Relaxed structures from a DFT study of a free-standing 1.09 nm thick (112) film of NbP (I41md); 10 atomic layers, unlike faces with the top one Nb-terminated, with 3.4 F atoms/nm² adsorbed in an ordered layer on the top face

They can include metastable forms, forms that only their symmetry keeps from distorting, and reference structures, such as a clean host or a free molecule. Many lattices were held, and may come from another functional.

A film (1 F, 10 Nb and 10 P atoms), relaxed in PBEsol:
21
Lattice="4.7377 0 0 0 6.2069 0 0 0 24.1" pbc="T T F"
P 2.285 2.698 7.483
P 1.001 5.797 7.488
Nb 3.4 0.49 7.965
Nb 4.619 3.595 7.961
P 4.59 1.82 9.681
P 3.442 4.923 9.687
Nb 2.231 2.705 10.026
Nb 1.058 5.809 10.033
P 2.256 0.916 11.86
P 1.056 4.016 11.867
Nb 4.612 1.804 12.202
Nb 3.428 4.894 12.208
P 4.66 0.011 13.965
P 3.436 3.118 13.994
Nb 2.276 0.887 14.402
Nb 1.061 3.988 14.424
P 1.024 2.162 16.209
P 2.319 5.302 16.275
Nb 4.67 6.148 16.349
Nb 3.38 3.038 16.547
F 3.512 2.612 18.414

A film (1 F, 10 Nb and 10 P atoms), relaxed in PBEsol:
21
Lattice="4.7377 0 0 0 6.2069 0 0 0 24.1" pbc="T T F"
P 2.311 2.756 7.44
P 1.027 5.854 7.445
Nb 3.426 0.547 7.92
Nb 4.645 3.652 7.918
P 4.611 1.878 9.639
P 3.463 4.981 9.643
Nb 2.251 2.764 9.983
Nb 1.079 5.867 9.989
P 2.272 0.977 11.817
P 1.073 4.076 11.826
Nb 4.626 1.865 12.16
Nb 3.444 4.955 12.164
P 4.671 0.074 13.921
P 3.445 3.182 13.95
Nb 2.287 0.952 14.358
Nb 1.07 4.047 14.387
P 1.043 2.222 16.188
P 2.321 5.375 16.225
Nb 4.671 0.009 16.303
Nb 3.398 3.117 16.507
F 3.577 2.929 18.405

A film (1 F, 10 Nb and 10 P atoms), relaxed in PBEsol:
21
Lattice="4.7377 0 0 0 6.2069 0 0 0 24.1" pbc="T T F"
P 2.455 2.687 7.431
P 1.172 5.795 7.432
Nb 3.574 0.486 7.911
Nb 0.055 3.588 7.911
P 0.019 1.814 9.637
P 3.608 4.917 9.633
Nb 2.4 2.702 9.974
Nb 1.229 5.803 9.976
P 2.413 0.912 11.806
P 1.213 4.016 11.809
Nb 0.036 1.795 12.163
Nb 3.592 4.9 12.156
P 0.045 0.006 13.95
P 3.573 3.117 13.946
Nb 2.401 0.903 14.34
Nb 1.218 3.984 14.349
P 2.402 5.349 16.136
P 1.249 2.185 16.259
Nb 3.638 3.201 16.377
Nb 0.051 6.134 16.398
F 4.628 4.509 17.785

A film (1 F, 10 Nb and 10 P atoms), relaxed in r2SCAN:
21
Lattice="4.7377 0 0 0 6.2069 0 0 0 24.1" pbc="T T F"
P 2.475 2.672 7.365
P 1.158 5.778 7.366
Nb 3.578 0.474 7.864
Nb 0.058 3.576 7.865
P 0.018 1.803 9.609
P 3.612 4.906 9.605
Nb 2.4 2.695 9.94
Nb 1.233 5.797 9.941
P 2.407 0.906 11.803
P 1.22 4.011 11.805
Nb 0.029 1.796 12.16
Nb 3.601 4.9 12.153
P 0.04 0.01 13.977
P 3.578 3.12 13.975
Nb 2.392 0.912 14.362
Nb 1.225 3.994 14.37
P 2.396 5.361 16.178
P 1.254 2.197 16.323
Nb 3.641 3.213 16.42
Nb 0.047 6.15 16.443
F 4.609 4.532 17.857

A film (1 F, 10 Nb and 10 P atoms, net moment 0.7 μB), relaxed in r2SCAN:
21
Lattice="4.7377 0 0 0 6.2069 0 0 0 24.1" pbc="T T F"
P 2.475 2.672 7.365
P 1.159 5.776 7.365
Nb 3.576 0.473 7.864
Nb 0.059 3.575 7.865
P 0.017 1.803 9.609
P 3.614 4.906 9.605
Nb 2.4 2.695 9.94
Nb 1.232 5.797 9.94
P 2.406 0.906 11.803
P 1.222 4.011 11.806
Nb 0.028 1.796 12.16
Nb 3.601 4.899 12.155
P 0.039 0.011 13.978
P 3.58 3.118 13.974
Nb 2.39 0.911 14.36
Nb 1.225 3.992 14.367
P 2.395 5.36 16.181
P 1.256 2.199 16.325
Nb 3.64 3.207 16.423
Nb 0.045 6.161 16.444
F 4.61 4.536 17.852
